First-principles data

We ran r2SCAN+rVV10 with HSE06 band edges on the tetragonal AgGaS₂ (103)/tetragonal CuInS₂ (103) interface, fit 2 (remark: not checked against measurements) and found that its band offset VBM(AgGaS₂) − VBM(CuInS₂) is -0.49 eV and its band offset CBM(AgGaS₂) − CBM(CuInS₂) is 0.59 eV.
When the hexagonal InGaO₃ (0001)/trigonal Pr₂O₃ (0001) interface is calculated with r2SCAN+rVV10 with HSE06 band edges (remark: 4f levels left out), the band offset VBM(InGaO₃) − VBM(Pr₂O₃) is -1.91 eV and the band offset CBM(InGaO₃) − CBM(Pr₂O₃) is -3.81 eV.
When the monoclinic As₂Se₃ (010)/tetragonal Pb₂ZrTiO₆ (110) [perovskite (100)] interface is calculated with r2SCAN+rVV10 with HSE06 band edges, the band offset VBM(As₂Se₃) − VBM(Pb₂ZrTiO₆) is -0.05 eV.
We ran HSE06 on the tetragonal CuGaSe₂ (103)/tetragonal CuInSe₂ (103) interface, fit 2 (remark: not checked against measurements) and found that its band offset VBM(CuGaSe₂) − VBM(CuInSe₂) is -0.02 eV and its band offset CBM(CuGaSe₂) − CBM(CuInSe₂) is 0.61 eV.
When R3m BaTiO3(11-20) on Fm-3m SrS(100) is calculated with r2SCAN+rVV10 with HSE06 band edges, the band offset VBM(BaTiO₃) − VBM(SrS) is -1.49 eV and the band offset CBM(BaTiO₃) − CBM(SrS) is -1.24 eV.
When Pna21 BiInO3(100) on F-43m CdTe(110) is calculated with r2SCAN+rVV10 with HSE06 band edges, the band offset VBM(BiInO₃) − VBM(CdTe) is -1.67 eV.
When the tetragonal Zn₃P₂ (001)/cubic InP (100) interface is calculated with r2SCAN+rVV10 with HSE06 band edges, the band offset VBM(Zn₃P₂) − VBM(InP) is 0.47 eV and the band offset CBM(Zn₃P₂) − CBM(InP) is 0.26 eV.
We ran r2SCAN+rVV10 with HSE06 band edges on I-42d MgGeAs2(100) on I-42d CdGeAs2(100), fit 2 (remark: not checked against measurements) and found that its band offset VBM(MgGeAs₂) − VBM(CdGeAs₂) is -0.43 eV and its band offset CBM(MgGeAs₂) − CBM(CdGeAs₂) is 0.63 eV.
We ran r2SCAN+rVV10 with HSE06 band edges on the cubic CeO₂ (110)/tetragonal CuBSe₂ (101) interface and found that its band offset VBM(CeO₂) − VBM(CuBSe₂) is -2.46 eV and its band offset CBM(CeO₂) − CBM(CuBSe₂) is -1.33 eV.
We ran r2SCAN+rVV10 with HSE06 band edges on P63/mmc Na3P(0001) on I4/mmm SrO2(001) and found that its band offset VBM(Na₃P) − VBM(SrO₂) is 2.91 eV and its band offset CBM(Na₃P) − CBM(SrO₂) is -0.64 eV.
When the tetragonal CuAlSe₂ (103)/tetragonal CuInS₂ (103) interface, fit 4 is calculated with r2SCAN+rVV10 with HSE06 band edges (remark: not checked against measurements), the band offset VBM(CuAlSe₂) − VBM(CuInS₂) is 0.01 eV and the band offset CBM(CuAlSe₂) − CBM(CuInS₂) is 1.13 eV.
When the orthorhombic ThSe₂ (100)/tetragonal CdZnTe₂ (001) [zincblende (100)] interface is calculated with r2SCAN+rVV10 with HSE06 band edges, the band offset VBM(ThSe₂) − VBM(CdZnTe₂) is -1.20 eV and the band offset CBM(ThSe₂) − CBM(CdZnTe₂) is -1.68 eV.